- MgRhCuIn in F-43m: r2SCAN wavelength (dip in reflectance) 480 nm, reflectance (dip in reflectance) 34 %
- Zr2Rh2Au in P4/mbm: r2SCAN wavelength (dip in reflectance) 540 nm, reflectance (dip in reflectance) 46 %
- tetragonal AgIn3La in I4mm, #107: r2SCAN wavelength (dip in reflectance) 500 nm, reflectance (dip in reflectance) 57 %
- tetragonal Au3Pd4Sc in I4/mmm, #139: r2SCAN wavelength (dip in reflectance) 560 nm, reflectance (dip in reflectance) 58 %
- hexagonal CGa2Mo2 in P6_3/mmc, #194: r2SCAN wavelength (dip in reflectance) 410 nm, reflectance (dip in reflectance) 50 %
- hexagonal Al3PdSc3Si2 in P-62m, #189: r2SCAN wavelength (dip in reflectance) 390 nm, reflectance (dip in reflectance) 46 %
- tetragonal SnYb in P4/mmm, #123: r2SCAN wavelength (dip in reflectance) 410 nm, reflectance (dip in reflectance) 49 %
- trigonal In2Ni2Sc in P-3m1, #164: r2SCAN wavelength (dip in reflectance) 520 nm, reflectance (dip in reflectance) 43 %
- orthorhombic Hf2MgN3 in Pnma, #62: r2SCAN wavelength (dip in reflectance) 490 nm, reflectance (dip in reflectance) 6 %
- tetragonal CaGe2LaPd5 in P4/mmm, #123: r2SCAN wavelength (dip in reflectance) 690 nm, reflectance (dip in reflectance) 50 %
- tetragonal Pd2ZnZr3 in P4/mmm, #123: r2SCAN wavelength (dip in reflectance) 400 nm, reflectance (dip in reflectance) 32 %
- tetragonal CaGeNi2P in I4mm, #107: r2SCAN wavelength (dip in reflectance) 630 nm, reflectance (dip in reflectance) 36 %